Relaxed structures from a DFT study of As on Ga's site at the P core of the 30° Shockley partial in GaP (F-43m)

They can include metastable forms and reference structures, such as a clean host or a free molecule. Learned potentials proposed many of the starting structures, and made any amorphous part.

The defect in the dipole's cell (AsGa287P288, charge -1, net moment 1 μB), relaxed in r2SCAN:
576
Lattice="20.6184 -18.908 0.9328 19.5518 18.908 -0.8187 0 0 15.4207" pbc="T T T"
P 12.038 9.089 -0.337
Ga 27.623 9.833 -0.285
P 16.534 5.897 -0.171
Ga 25.443 6.669 -0.199
P 18.743 9.034 -0.157
P 25.414 9.024 -0.206
Ga 14.279 9.849 -0.22
Ga 20.972 9.815 -0.154
P 14.296 12.209 -0.196
Ga 23.201 12.961 -0.155
P 21.068 2.74 -0.065
Ga 16.587 3.536 -0.107
Ga 23.285 3.526 -0.091
P 23.224 5.883 -0.146
Ga 18.765 6.673 -0.143
P 20.976 12.176 -0.122
Ga 16.537 12.98 -0.127
P 23.232 15.325 -0.081
Ga 14.533 0.389 0.038
Ga 21.17 0.382 0.045
P 16.598 15.339 -0.045
Ga 18.841 16.135 -0.024
P 12.346 -0.414 0.083
Ga 25.824 -2.745 0.232
Ga 12.427 -2.775 0.254
P 28.17 -6.662 0.394
Ga 10.292 -5.985 0.433
P 10.262 -3.661 0.419
P 30.427 -3.442 0.389
Ga 30.41 -5.828 0.484
P 8.066 -6.737 0.557
Ga 5.896 -2.79 0.64
Ga 32.697 -2.697 0.825
P 6.014 -0.405 0.866
Ga 3.837 0.416 0.908
P 39.654 -0.406 1.052
Ga 37.451 0.398 1.114
P 32.873 -0.352 1.227
P 4.107 2.776 1.172
Ga 6.367 3.61 1.309
Ga 33.171 3.604 1.439
P 6.393 5.96 1.369
P 33.206 5.953 1.471
Ga 8.658 6.693 1.518
P 30.959 2.883 1.604
Ga 28.763 6.727 1.604
P 28.745 9.072 1.62
Ga 10.903 9.879 1.567
P 11.008 2.722 1.666
P 13.174 5.908 1.669
P 26.563 5.897 1.719
Ga 15.409 6.686 1.745
P 15.394 9.049 1.72
Ga 24.302 9.807 1.73
P 17.718 2.746 1.842
P 24.406 2.744 1.839
Ga 13.225 3.541 1.754
Ga 26.616 3.536 1.774
P 19.884 5.885 1.793
Ga 22.108 6.667 1.781
P 22.081 9.025 1.77
Ga 17.629 9.826 1.769
P 17.643 12.187 1.802
P 24.295 12.163 1.758
Ga 19.875 12.972 1.816
P 9.15 -0.577 1.946
P 28.887 -0.39 1.88
Ga 24.53 0.386 1.937
Ga 19.943 3.526 1.85
P 19.926 15.334 1.895
Ga 22.156 16.135 1.872
P 15.614 -0.396 2.009
P 22.317 -0.405 1.972
Ga 11.241 0.379 2.003
Ga 17.832 0.388 1.979
P 18.025 -16.141 2.121
Ga 20.253 -15.349 2.092
P 20.227 -3.545 2.106
Ga 15.748 -2.754 2.12
Ga 22.451 -2.762 2.111
P 20.308 -12.986 2.169
Ga 15.869 -12.18 2.22
Ga 22.543 -12.205 2.184
P 15.87 -9.824 2.24
P 22.556 -9.839 2.21
Ga 18.091 -9.043 2.204
P 18.064 -6.685 2.184
P 24.778 -6.686 2.227
Ga 13.598 -5.906 2.248
Ga 20.288 -5.904 2.174
P 13.539 -3.547 2.192
P 26.972 -3.532 2.201
Ga 29.205 -2.707 2.24
Ga 30.942 0.626 2.238
Ga 24.79 -9.049 2.26
Ga 27.014 -5.892 2.295
P 29.287 -9.837 2.407
Ga 11.415 -9.059 2.354
P 11.39 -6.708 2.369
P 31.537 -6.651 2.448
Ga 9.17 -2.855 2.357
Ga 6.956 -5.959 2.499
P 6.964 -3.612 2.543
Ga 33.791 -5.901 2.654
P 33.842 -3.54 2.735
Ga 36.109 -2.772 2.824
P 2.765 -0.402 2.839
Ga 7.245 0.417 2.789
Ga 0.56 0.402 2.902
P 36.344 -0.414 3.024
Ga 34.151 0.366 3.123
P 7.497 2.747 3.217
P 34.257 2.756 3.324
Ga 32.101 6.725 3.416
Ga 9.781 3.462 3.508
Ga 29.892 3.691 3.543
P 9.781 5.855 3.477
P 29.865 6.012 3.529
P 12.02 9.055 3.519
Ga 12.019 6.675 3.57
P 25.418 9.031 3.646
Ga 14.262 9.834 3.635
Ga 27.634 9.827 3.565
P 14.361 2.744 3.716
P 27.731 2.754 3.694
P 16.533 5.892 3.687
P 23.23 5.885 3.706
Ga 18.764 6.672 3.714
Ga 25.448 6.675 3.652
P 18.743 9.032 3.699
Ga 20.972 9.816 3.702
P 14.281 12.202 3.661
P 20.979 12.177 3.733
Ga 16.524 12.975 3.731
Ga 23.204 12.965 3.702
Ga 27.801 0.373 3.824
P 21.072 2.741 3.786
Ga 16.591 3.53 3.756
Ga 23.287 3.526 3.76
P 16.579 15.336 3.819
P 23.248 15.329 3.774
Ga 18.819 16.133 3.835
P 18.988 -0.403 3.9
P 25.603 -0.405 3.903
Ga 14.478 0.387 3.933
Ga 21.197 0.384 3.887
P 21.352 -16.138 4.016
Ga 23.595 -15.343 4.031
P 16.887 -3.546 4.043
Ga 19.101 -2.76 4.021
P 12.25 -0.412 4.023
Ga 16.914 -15.347 4.065
P 16.969 -12.982 4.133
P 23.653 -12.978 4.121
Ga 19.193 -12.197 4.104
P 19.203 -9.834 4.13
Ga 21.432 -9.053 4.134
P 21.41 -6.691 4.112
Ga 16.947 -5.903 4.11
Ga 23.641 -5.908 4.14
P 23.584 -3.549 4.063
Ga 12.43 -2.767 4.126
Ga 25.814 -2.754 4.095
Ga 25.887 -12.169 4.209
P 25.916 -9.808 4.212
Ga 14.758 -9.046 4.177
P 14.732 -6.692 4.16
P 30.441 -3.436 4.24
P 12.546 -9.84 4.25
Ga 28.163 -9.03 4.307
P 28.172 -6.653 4.251
Ga 10.271 -5.922 4.312
Ga 30.414 -5.823 4.338
P 10.231 -3.553 4.329
P 8.065 -6.731 4.408
Ga 5.924 -2.793 4.515
Ga 32.732 -2.727 4.668
P 6.114 -0.423 4.678
Ga 31.01 0.624 4.719
Ga 3.905 0.401 4.775
P 39.592 -0.405 4.919
Ga 37.391 0.4 4.995
P 4.09 2.764 5.026
P 33.063 -0.408 5.071
Ga 6.346 3.548 5.123
P 6.394 5.915 5.2
Ga 33.192 3.611 5.274
P 33.213 5.958 5.327
P 30.995 2.869 5.422
Ga 8.647 6.672 5.366
Ga 10.895 9.869 5.42
P 10.944 2.675 5.52
P 13.152 5.878 5.525
Ga 28.76 6.722 5.48
P 28.75 9.06 5.475
Ga 13.192 3.506 5.605
Ga 26.607 3.537 5.609
P 19.888 5.885 5.647
P 26.558 5.896 5.572
Ga 15.393 6.668 5.597
Ga 22.111 6.664 5.634
P 15.383 9.034 5.572
P 22.08 9.022 5.624
Ga 17.62 9.814 5.622
Ga 24.301 9.799 5.584
P 24.29 12.153 5.615
P 29.064 -0.339 5.727
P 17.732 2.746 5.697
P 24.399 2.742 5.694
Ga 19.952 3.527 5.705
P 17.637 12.176 5.653
Ga 19.868 12.965 5.668
P 19.917 15.326 5.742
Ga 22.144 16.129 5.718
P 15.678 -0.406 5.829
P 22.294 -0.408 5.84
Ga 17.877 0.389 5.813
Ga 24.498 0.384 5.815
P 18.008 -16.139 5.981
Ga 20.237 -15.344 5.953
P 20.299 -12.982 6.028
Ga 22.532 -12.194 6.047
P 18.062 -6.685 6.044
Ga 20.286 -5.906 6.033
P 13.575 -3.57 6.029
P 20.222 -3.547 5.966
Ga 15.776 -2.764 5.968
Ga 22.445 -2.764 5.97
Ga 11.169 0.353 6.013
Ga 15.875 -12.177 6.075
P 15.87 -9.821 6.1
P 22.554 -9.83 6.069
Ga 18.091 -9.043 6.062
Ga 24.788 -9.037 6.127
P 24.783 -6.674 6.088
Ga 13.618 -5.927 6.094
P 26.993 -3.513 6.055
Ga 29.233 -2.674 6.089
Ga 11.427 -9.093 6.188
P 11.417 -6.752 6.182
Ga 27.023 -5.878 6.152
P 29.282 -9.854 6.257
P 31.531 -6.659 6.303
Ga 6.954 -5.984 6.357
P 6.948 -3.639 6.423
Ga 9.158 -2.902 6.352
Ga 33.781 -5.904 6.517
P 33.825 -3.541 6.612
Ga 36.086 -2.762 6.689
P 2.736 -0.408 6.662
Ga 0.546 0.401 6.732
Ga 7.071 0.403 6.686
P 36.271 -0.399 6.918
P 9.15 -0.61 7.03
Ga 34.062 0.425 7.044
P 7.464 2.729 7.061
P 34.244 2.789 7.192
P 9.767 5.849 7.33
Ga 32.095 6.721 7.276
Ga 9.758 3.461 7.366
Ga 29.898 3.587 7.38
P 29.879 5.944 7.38
Ga 12.008 6.668 7.424
P 12.014 9.048 7.372
Ga 27.63 9.798 7.412
P 27.711 2.771 7.54
P 16.533 5.894 7.539
Ga 25.443 6.661 7.508
P 25.414 9.014 7.5
Ga 14.258 9.824 7.489
P 14.282 12.19 7.512
Ga 27.876 0.419 7.619
P 14.371 2.741 7.562
P 21.071 2.738 7.645
Ga 16.595 3.536 7.603
Ga 23.287 3.523 7.618
P 23.224 5.88 7.563
Ga 18.764 6.67 7.567
P 18.738 9.029 7.553
Ga 20.966 9.808 7.556
P 20.966 12.166 7.587
Ga 23.189 12.946 7.556
Ga 16.524 12.968 7.582
P 23.208 15.304 7.626
P 25.66 -0.392 7.731
P 16.582 15.329 7.663
Ga 18.82 16.129 7.685
P 12.464 -0.446 7.825
P 18.968 -0.403 7.773
Ga 14.619 0.393 7.755
Ga 21.179 0.38 7.756
P 21.344 -16.141 7.869
Ga 16.914 -15.343 7.931
Ga 23.586 -15.348 7.892
P 16.881 -3.545 7.911
P 23.59 -3.541 7.917
Ga 19.097 -2.76 7.883
Ga 25.822 -2.745 7.943
P 16.967 -12.979 7.993
P 23.65 -12.986 7.974
Ga 19.192 -12.196 7.966
P 19.204 -9.833 7.988
Ga 21.433 -9.052 7.995
Ga 14.75 -9.048 8.038
P 14.723 -6.691 8.027
P 21.414 -6.689 7.969
Ga 16.941 -5.904 7.972
Ga 23.644 -5.9 7.998
Ga 12.489 -2.812 7.971
Ga 25.896 -12.213 8.058
P 12.532 -9.834 8.119
P 25.919 -9.839 8.063
P 28.167 -6.665 8.106
Ga 10.32 -6.072 8.145
P 10.347 -3.759 8.142
P 30.426 -3.445 8.1
Ga 28.16 -9.044 8.16
P 8.081 -6.779 8.243
Ga 30.408 -5.831 8.195
Ga 5.864 -2.81 8.366
Ga 32.695 -2.698 8.536
P 5.902 -0.434 8.509
Ga 3.757 0.402 8.643
P 39.623 -0.411 8.769
Ga 37.43 0.398 8.828
P 32.874 -0.352 8.937
P 4.069 2.753 8.887
Ga 6.346 3.507 9
P 6.394 5.883 9.065
Ga 33.171 3.603 9.153
P 33.205 5.952 9.188
Ga 8.642 6.663 9.226
P 9.207 -0.624 9.301
P 10.98 2.697 9.349
P 30.958 2.884 9.318
Ga 28.763 6.722 9.315
P 28.747 9.064 9.331
Ga 10.894 9.862 9.275
P 13.16 5.892 9.375
P 26.562 5.895 9.43
P 15.383 9.038 9.429
Ga 24.299 9.792 9.436
Ga 13.208 3.528 9.45
Ga 26.616 3.535 9.485
P 19.884 5.882 9.502
Ga 15.398 6.675 9.451
Ga 22.108 6.66 9.49
P 22.077 9.015 9.478
Ga 17.618 9.815 9.478
P 24.292 12.142 9.461
P 17.63 12.176 9.51
Ga 19.86 12.958 9.524
P 28.887 -0.39 9.591
Ga 24.531 0.386 9.649
P 17.724 2.744 9.553
P 24.406 2.744 9.55
Ga 19.946 3.525 9.56
P 19.9 15.319 9.599
Ga 22.126 16.111 9.576
P 15.65 -0.399 9.734
P 22.318 -0.404 9.688
Ga 11.295 0.365 9.674
Ga 17.858 0.389 9.697
P 18.02 -16.142 9.837
Ga 20.249 -15.348 9.816
P 20.228 -3.545 9.821
Ga 15.768 -2.758 9.838
Ga 22.451 -2.76 9.825
P 20.304 -12.985 9.886
Ga 15.869 -12.181 9.934
Ga 22.539 -12.208 9.91
P 22.555 -9.842 9.927
Ga 18.09 -9.045 9.918
P 18.064 -6.686 9.9
P 24.777 -6.69 9.941
Ga 20.288 -5.904 9.888
P 13.564 -3.558 9.923
P 26.97 -3.533 9.912
P 15.868 -9.825 9.956
Ga 24.789 -9.055 9.977
Ga 13.608 -5.917 9.966
Ga 27.012 -5.894 10.006
Ga 9.193 -2.913 9.992
Ga 29.203 -2.707 9.951
Ga 30.943 0.626 9.95
P 29.279 -9.861 10.112
Ga 11.421 -9.079 10.074
P 11.404 -6.732 10.098
P 31.532 -6.664 10.156
Ga 6.97 -6.027 10.178
P 6.992 -3.7 10.193
Ga 7.194 0.312 10.342
Ga 33.785 -5.909 10.364
P 33.838 -3.546 10.446
Ga 36.104 -2.776 10.536
P 2.705 -0.429 10.56
Ga 0.526 0.397 10.622
P 36.339 -0.418 10.742
Ga 34.148 0.364 10.838
P 7.507 2.645 10.919
P 34.255 2.754 11.038
Ga 32.099 6.726 11.135
Ga 9.776 3.444 11.211
P 9.774 5.84 11.179
P 29.862 6.016 11.246
P 12.016 9.048 11.228
Ga 29.89 3.694 11.256
Ga 12.014 6.667 11.279
Ga 14.259 9.83 11.346
Ga 27.635 9.824 11.278
P 14.352 2.749 11.417
P 27.73 2.756 11.406
P 16.528 5.887 11.393
P 23.23 5.884 11.417
Ga 18.759 6.662 11.422
Ga 25.448 6.675 11.363
P 18.733 9.02 11.407
P 25.418 9.03 11.357
Ga 20.96 9.794 11.41
P 20.957 12.147 11.439
P 14.278 12.198 11.371
Ga 23.178 12.914 11.407
Ga 16.522 12.971 11.443
Ga 27.801 0.374 11.536
P 21.072 2.741 11.498
Ga 16.585 3.528 11.46
Ga 23.287 3.526 11.472
P 16.576 15.332 11.531
P 23.192 15.256 11.466
Ga 18.817 16.127 11.548
P 18.99 -0.402 11.625
P 25.604 -0.405 11.615
Ga 14.47 0.395 11.626
Ga 21.198 0.385 11.605
P 21.356 -16.146 11.736
Ga 19.103 -2.759 11.738
P 12.237 -0.399 11.705
Ga 23.614 -15.37 11.775
Ga 16.912 -15.348 11.781
P 16.968 -12.983 11.847
P 23.659 -13 11.84
Ga 19.191 -12.198 11.82
P 19.202 -9.834 11.844
Ga 21.431 -9.052 11.848
P 21.41 -6.691 11.825
Ga 16.946 -5.903 11.827
P 16.889 -3.545 11.767
P 23.584 -3.549 11.775
Ga 12.418 -2.758 11.832
Ga 25.814 -2.754 11.806
Ga 25.902 -12.215 11.917
P 25.922 -9.84 11.917
Ga 14.757 -9.045 11.894
P 14.731 -6.691 11.883
Ga 23.641 -5.908 11.852
P 30.44 -3.44 11.95
P 12.544 -9.839 11.977
Ga 28.163 -9.041 12.014
P 28.171 -6.662 11.958
Ga 10.258 -5.9 12.009
Ga 30.413 -5.827 12.046
P 10.208 -3.517 12.013
P 8.062 -6.736 12.119
Ga 5.862 -2.949 12.108
P 6.099 -0.674 12.171
Ga 32.731 -2.729 12.379
Ga 3.977 0.328 12.423
Ga 31.01 0.624 12.432
P 39.587 -0.412 12.646
Ga 37.389 0.398 12.715
P 4.158 2.707 12.745
P 33.061 -0.41 12.784
Ga 6.426 3.51 12.883
P 6.421 5.891 12.912
Ga 33.191 3.61 12.987
P 33.212 5.958 13.042
P 30.994 2.869 13.134
Ga 8.664 6.678 13.076
Ga 10.901 9.876 13.128
P 10.953 2.741 13.23
P 13.163 5.898 13.235
Ga 28.758 6.735 13.197
P 28.743 9.077 13.199
Ga 13.2 3.528 13.312
Ga 26.607 3.541 13.322
P 26.558 5.901 13.286
Ga 15.401 6.678 13.306
Ga 22.109 6.662 13.345
P 15.389 9.042 13.283
P 22.078 9.018 13.334
Ga 17.625 9.818 13.332
Ga 24.3 9.797 13.297
P 24.288 12.148 13.325
P 29.064 -0.34 13.437
P 17.723 2.746 13.406
P 24.399 2.744 13.406
Ga 19.946 3.525 13.415
P 19.885 5.883 13.357
P 17.641 12.18 13.364
Ga 19.873 12.964 13.377
Ga 22.161 16.122 13.426
P 15.641 -0.399 13.543
Ga 17.851 0.389 13.527
Ga 24.499 0.386 13.528
P 19.929 15.326 13.451
P 22.295 -0.407 13.556
Ga 11.066 0.411 13.626
P 18.011 -16.141 13.694
Ga 20.242 -15.349 13.667
P 20.303 -12.985 13.74
Ga 20.285 -5.904 13.745
P 13.548 -3.551 13.747
P 20.223 -3.546 13.68
Ga 15.755 -2.757 13.679
Ga 22.446 -2.763 13.682
Ga 15.873 -12.177 13.788
Ga 22.538 -12.2 13.758
P 15.87 -9.821 13.814
P 22.557 -9.835 13.778
Ga 18.09 -9.042 13.775
Ga 24.793 -9.047 13.827
P 18.062 -6.684 13.758
P 24.786 -6.681 13.793
Ga 13.602 -5.908 13.807
P 26.994 -3.515 13.764
Ga 29.233 -2.675 13.799
Ga 11.415 -9.062 13.904
P 11.394 -6.712 13.899
Ga 27.024 -5.881 13.859
P 29.288 -9.85 13.965
P 31.533 -6.654 14.012
Ga 9.081 -2.788 14.003
Ga 6.951 -5.976 14.072
P 6.913 -3.637 14.09
Ga 33.785 -5.901 14.228
P 33.829 -3.539 14.323
As 7.004 0.532 14.296
Ga 36.091 -2.762 14.402
P 2.798 -0.415 14.352
Ga 0.592 0.395 14.433
P 9.087 -0.494 14.572
P 36.273 -0.399 14.635
Ga 34.063 0.423 14.757
P 34.245 2.787 14.902
P 7.61 2.898 14.901
P 9.822 5.934 15.047
Ga 32.092 6.73 14.985
Ga 9.852 3.571 15.125
Ga 29.897 3.59 15.09
P 29.878 5.947 15.091
Ga 12.049 6.723 15.138
Ga 27.877 0.42 15.329
P 14.362 2.747 15.273
P 27.711 2.772 15.251
P 25.662 -0.393 15.441
P 18.955 -0.401 15.481
P 21.368 -16.145 15.574
Ga 23.619 -15.368 15.585
Ga 16.914 -15.344 15.639
P 16.87 -3.54 15.618
P 23.593 -3.543 15.626
Ga 19.088 -2.758 15.592
P 16.969 -12.98 15.702
P 23.664 -12.997 15.675
Ga 19.193 -12.196 15.673
P 19.206 -9.833 15.697
Ga 21.435 -9.05 15.701
Ga 14.747 -9.041 15.747
P 14.715 -6.683 15.734
P 21.416 -6.688 15.677
Ga 16.934 -5.899 15.681
Ga 23.646 -5.903 15.703
Ga 25.905 -12.206 15.755
P 12.527 -9.822 15.825
P 25.923 -9.834 15.766
Ga 28.165 -9.04 15.868
